Computed values

## Dy2O3 (space group Ia-3), interstitial Ta
HSE results
remark: a lower state may be missing; spin-orbit coupling matters here, and is left out; less sure for a partly filled d or f shell; an unsure finite-size correction; a charge may not be stable; the host's gap may be too narrow; this method missed its lab check
transition level ε(5+/4+) measured from the VBM: 2.77 eV
transition level ε(5+/4+) measured down from the CBM: 2.70 eV

## cubic ordered In0.75Al0.25As (space group P-43m), interstitial carbon, atomically ordered alloy
r2SCAN+rVV10 with HSE06 band edges results
remark: a charge may not be stable; a lower state may be missing; spin-orbit coupling matters here, and is left out
transition level ε(2+/1+) measured from the VBM: 0.12 eV
transition level ε(2+/1+) measured down from the CBM: 0.91 eV

## 2H-MoS2, molybdenum-site yttrium
G0W0 from r2SCAN + r2SCAN+rVV10 relaxation energies results
remark: a charge may not be stable; less sure for a partly filled d or f shell; a doubtful quasiparticle; not converged with the cell's size; not checked against measurements
transition level ε(2−/3−) measured from the VBM: 1.49 eV

## SH occupying one selenium site in suspended monolayer InSe
r2SCAN+rVV10 with spin–orbit coupling results
remark: a shallow level, mostly set by the cell's size; depends on the cell's size; one charge is never the lowest in HSE06 (negative U); such values missed their lab check
transition level ε(1+/0) measured from the VBM: 1.60 eV
transition level ε(1+/0) measured down from the CBM: 0.45 eV
(+1/0) charge transition level relative to the vacuum level: -4.64 eV

## an adatom of Ti on free-standing monolayer h-BN
r2SCAN+rVV10 with spin–orbit coupling results
remark: such values missed their lab check
transition level ε(2+/1+) measured from the VBM: -1.64 eV
(+2/+1) charge transition level relative to the vacuum level: -7.68 eV
transition level ε(1+/0) measured from the VBM: 1.83 eV
(+1/0) charge transition level relative to the vacuum level: -4.21 eV

## Pt interstitial inside the layer of free-standing monolayer 2H-WSe2
rev-vdW-DF2 results
remark: the same atoms are lower as another defect; such values missed their lab check
transition level ε(1+/0) measured from the VBM: -0.05 eV
transition level ε(1+/0) measured down from the CBM: 1.65 eV
(+1/0) charge transition level relative to the vacuum level: -5.36 eV
transition level ε(0/1−) measured from the VBM: 1.50 eV
transition level ε(0/1−) measured down from the CBM: 0.10 eV
(0/-1) charge transition level relative to the vacuum level: -3.81 eV

## diamond-cubic Ge, substitutional platinum dopant, overall spin moment 1 μB when the defect charge is +1, 0 μB when it is 0
HISS results
remark: the spin is unsure; this method missed its lab check
transition level ε(1+/0) measured from the VBM: 0.12 eV
transition level ε(1+/0) measured down from the CBM: 0.94 eV
lab value: Ge (Fd-3m): defect level below the conduction band 0.21 eV (for Pt, electron trap, donor assignment questioned, DLTS)

## single C atom adsorbed on a suspended 2H-MoSe2 monolayer
rev-vdW-DF2 results
remark: the same atoms are lower as another defect; such values missed their lab check
transition level ε(2+/1+) measured from the VBM: -0.25 eV
transition level ε(2+/1+) measured down from the CBM: 1.74 eV
(+2/+1) charge transition level relative to the vacuum level: -5.78 eV
transition level ε(1+/0) measured from the VBM: 0.56 eV
transition level ε(1+/0) measured down from the CBM: 0.93 eV
(+1/0) charge transition level relative to the vacuum level: -4.97 eV